First-principles data

Q: What does DFT (r2SCAN) give for Hf0.25Zr0.75O2 (Pbcn, SG 60) with cerium at 3.12% of cation sites (unstressed, disorder represented by a single Zr24Hf7CeO64 quasirandom cell)?
A: The smallest of the three pseudocubic lattice parameters is 4.991 Å, the intermediate pseudocubic lattice constant is 5.236 Å and the largest pseudocubic lattice parameter is 5.722 Å.

Q: What does r²SCAN+rVV10 give for (3-aminopropyl)triethoxysilane adsorbed on clean W(110) (lateral cell area: 1.13 nm²)?
A: The ΔE_ads for the molecularly adsorbed state (negative = stable) is -2.89 eV.

Q: What does RPBE//r²SCAN+rVV10 give for the reaction SiH2Cl2(g) → SiH2Cl* + Cl* (dissociative adsorption; SiH2Cl goes to the Ge atom and Cl to the Si atom) at two neighbouring rebonded atoms at a step's foot (bare Si and bare Ge) on stepped Si(001)-(2×1) with rebonded SB steps, H-terminated except at the reaction site (4.73 nm² slab cell) (remark: not checked against measurements)?
A: The energy of adsorption before reaction, with negative values for bound states is 0.00 eV and the product energy referenced to the separated reactants is -1.68 eV.

Task: estimate the rev-vdW-DF2 result for outward diffusion of N at the Rh(110) surface (1.6 N atoms/nm², from its most stable site 2.15 to 4.3 Å deep to that up to 2.15 Å deep) (remark: run without spin, though it may be magnetic).
Answer: effective barrier for the overall process, ZPE not included 1.19 eV, barrier zero-point correction ΔZPE -0.01 eV and attempt frequency at 300 °C 6.4e+12 s⁻¹

Task: estimate the PBE0-D3(BJ) result for gaseous [AlCl2Br]2.
Answer: minimum Al-Cl distance from the central atom to a ligand 2.076 Å, maximum centre–ligand Al–Cl bond distance 2.267 Å, Al-Br internuclear separation (center-ligand) 2.228 Å, intrinsic atomic orbital partial charge on the central aluminum 0.88 e, atoms-in-molecules (AIM) charge of the central Al atom 2.40 e and interatomic distance between the two central atoms 3.167 Å

Q: What does r²SCAN with HSE06 band edges give for a Gd-on-Al substitution in wurtzite AlN in P6_3mc, hexagonal?
A: The maximum stable charge state, q_max is 1 e and the lower limit of the stable charge states is 0.00 e.

Task: estimate the HSE06-D3(BJ)//r²SCAN+rVV10 with a ωB97M-V cluster correction result for the etch step (*Si)2(*SiCl)SiCl + H2O(g) → (*Si)2SiCl(OH) + *SiHCl (H2O breaking the Si-Si dimer bond) on dimerized Si(100)-(2×1) with one terminal Si-Cl bond per dimer atom (periodic slab with a lateral area of 1.18 nm²) (remark: r2SCAN+rVV10 missed its lab check on barriers).
Answer: activation barrier relative to the adsorbed reactants 1.41 eV, relative TS energy (separated reactants = 0) 1.28 eV, reverse activation energy 1.60 eV and E_a,overall (largest value of later-state energy minus earlier-state energy) 1.41 eV

Q: What does ωB97M-V//r²SCAN+rVV10 give for the reaction O-H* + MoOF4 → O-MoF4(OH)* on amorphous Ta2O5 with 4.7 OH per nm² (1.27 nm² cell) (remark: r2SCAN+rVV10 missed its lab check on barriers; a lower path may exist; a proton moves first, over the path's highest saddle; one patch of a glass that a learned potential made; the slab has a lower form)?
A: The transition-state energy of a proton's move on adsorption (relative to the separated reactants) is -0.84 eV.

Task: estimate the B2GP-PLYP-D3(BJ)//ωB97X-D3(BJ) result for the gas-phase dissociative electron attachment e⁻ + AlCl2(NiPr2) → AlCl(NiPr2)⁻ + Cl (remark: not checked against measurements).
Answer: thermochemical threshold at 0 K 3.42 eV

Q: What does RPBE on rescaled rev-vdW-DF2 geometries give for an interstitial Cl atom in the subsurface layers of the Al/Rh-terminated RhAl(110) slab (Cl in its lowest-energy position at 2.15–4.3 Å depth, 1.3 atoms nm⁻²) (remark: the same calculation in rev-vdW-DF2 missed its lab check on pure metals)?
A: The solution energy E_sol of Cl relative to HCl(g) − ½ H2(g) (E_sol < 0 exothermic) is 7.38 eV and the energy relative to the adsorbed state Cl* is 8.16 eV.

Task: estimate the harmonic transition-state theory on optB88-vdW//rev-vdW-DF2 result for CH2CH* + O* → C2H2* + OH* on Mo(111) (remark: the same calculation in rev-vdW-DF2 missed its lab check on barriers).
Answer: log10 of the forward rate coefficient in s⁻¹ per surface site at 200 °C, for unit coverages of the reactants 3.2, log10 of the forward rate coefficient in s⁻¹ per surface site at 300 °C, for unit coverages of the reactants 4.9, log10 of the forward rate coefficient in s⁻¹ per surface site at 400 °C, for unit coverages of the reactants 6.2 and log10 of the reverse rate coefficient in s⁻¹ per surface site at 300 °C, for unit coverages of the reacting species 3.9

Task: estimate the hybrid DFT (HSE06) result for (OH)_Te in free-standing monolayer 2H-MoTe2 (remark: the same atoms are lower as another defect; the spin is unsure; may be a broken-symmetry spin state; such sites, shapes and spins missed their lab check).
Answer: total spin moment, charge state -1 2 μ_B

Task: estimate the DFT (PBEsol) result for t-HfO2:Sm (P42/nmc) with 6.25% Sm on the cation sublattice and 1.56% charge-compensating V_O on the O sublattice (unstressed, disorder represented by a single Hf30Sm2O63 quasirandom cell) (remark: the same calculation in r2SCAN+rVV10 missed its lab check; the tetragonal cell is distorted, and is tetragonal only on average).
Answer: energy relative to the polar orthorhombic Pca2_1 phase 28.4 meV per formula unit

Q: What does ωB97M-V/SMD//B3LYP-D4 with 12 explicit outer waters give for the monocation [CrF2(H2O)4]⁺ in water solution (octahedral, S = 3/2)?
A: The Σq_IAO(outer H2O) is 0.43 e.

Q: What does r²SCAN ΔSCF give for a Ge-on-Hf substitution in hafnon (HfSiO4) (charge -2, atom: O with 1 Si at 1.60 Å and 1 Hf at 2.12 Å, 2.2 Å from the defect) (remark: such values missed their lab check)?
A: The O 1s core-electron binding energy shift (ΔCEBE) relative to the pristine lattice is -1.35 eV, the initial-state term of ΔE_B(O 1s) (defective minus perfect crystal) is -1.20 eV and the final-state contribution to the O 1s core-level shift relative to the perfect crystal is -0.15 eV.

Q: What does DFT (PBEsol) give for randomly distributed Si vacancies in ScSi in Cmcm, orthorhombic (12% of Si sites, equivalent to 6.2 per 100 total lattice sites) (remark: run without spin, though such a defect may be magnetic)?
A: The g(E_F), electronic density of states per atom at the Fermi level is 0.65 states/(eV atom).

Task: estimate the transition-state theory on optB88-vdW//r²SCAN+rVV10 result for the reaction [C4H9O3P]H* + RuCp2 → [C4H9O3P]Ru(C5H5)* + CpH (RuCp2 = bis(cyclopentadienyl)ruthenium) at a full inhibitor layer of butylphosphonic acid (bound by BuPO3H2 + OH* → PC4H10O3* + H2O; 3.4 per nm²) on a-SiO2 with a surface OH coverage of 4.1 per nm² (1.45 nm² periodic slab, gas held at 10 Pa) (remark: not checked against measurements; one patch of a glass that a learned potential made; the slab has a lower form; with estimated vibrations).
Answer: Arrhenius activation energy of the reaction from the adsorbed state at 250 °C 2.52 eV, common logarithm of the forward reaction rate coefficient (per second, from the adsorbed state) at 250 °C -12.7, log10 of the reverse rate constant in s⁻¹ at 250 °C 1.1, Arrhenius activation energy for desorption of the gaseous product at 250 °C 1.14 eV, log10 of the desorption rate constant of the gaseous product in s⁻¹ at 250 °C 6.6 and log10 of the probability of reaction per gas-surface collision at 250 °C -20.2

Q: What does PBEsol + Boltzmann transport with a constant mean free path give for LuRh4B4 in P42/nmc (r2SCAN structure) (remark: the same calculation in r2SCAN missed its lab check)?
A: The normal Hall coefficient at 295 K (low field along a, negative for n-type conduction) is -0.723 ×10⁻¹⁰ m³/C, the low-field ordinary Hall coefficient R_H at 295 K for B ∥ c is -1.98 ×10⁻¹⁰ m³/C and the orientationally averaged weak-field ordinary Hall coefficient at 295 K is -1.14 ×10⁻¹⁰ m³/C.

Task: estimate the ωB97M-V//ωB97X-D3(BJ) result for dissociative electron ionisation of an isolated TiBr2 molecule giving neutral TiBr, Br⁺ and 2 outgoing electrons (remark: not checked against measurements).
Answer: thermochemical threshold at 0 K 16.00 eV

Task: estimate the r²SCAN + Boltzmann transport result for ScGe in Cmcm, orthorhombic (remark: this method missed its lab check).
Answer: electrical resistivity due to phonon scattering at 373 K, current along a 79.8 μΩ-cm, ρ_ph along the b axis at 373 K 42.6 μΩ-cm, electron-phonon resistivity at 373 K along [001] 14.3 μΩ-cm and direction-averaged phonon-limited resistivity at 373 K 28.3 μΩ-cm

Q: What does RPBE//rev-vdW-DF2 give for the reaction acac* → CH3C(O)CHC(CH2)O* + H* on Si-terminated IrSi(011) (axes b < a < c) (acac: acetylacetonate)?
A: The E_a from the adsorbed reactant is 0.20 eV.

Task: estimate the optB88-vdW//r²SCAN+rVV10 result for trimethylaluminium adsorbed on a full inhibitor layer of (dimethylamino)trimethylsilane (bound by SiMe3(NMe2) → SiC5H14N* + ½ H2; 1.9 per nm²) on clean Ru(0001) (lateral cell area: 1.57 nm²) (remark: not checked against measurements; the inhibitors move aside, over an unknown barrier).
Answer: ΔE_ads for the molecularly adsorbed state (negative = stable) -0.80 eV

Task: estimate the LAK on r²SCAN geometries result for an In atom (bonded to 5 O; 3.96 Å from the defect) at an O vacancy holding two H (charge +2; as one H on metal and a hydroxyl; the missing O was bonded to 3 Ga; nearest metals Ga at 2.0 Å, Ga at 2.2 Å, Ga at 2.6 Å, Ga at 3.2 Å and Ga at 3.4 Å) in a-In-Ga-O (cation ratio In:Ga = 1:5) (remark: such values missed their lab check, which had only other elements; a learned potential made the glass).
Answer: C_Q(¹¹⁵In) -172 MHz

Q: What does PBE0-D3(BJ)//ωB97X-D3(BJ) give for the gas-phase dissociative ionization e⁻ + InMe(OH2) → InMe⁺ + H2O + 2 e⁻ (remark: not checked against measurements)?
A: The thermochemical threshold at 0 K is 7.51 eV.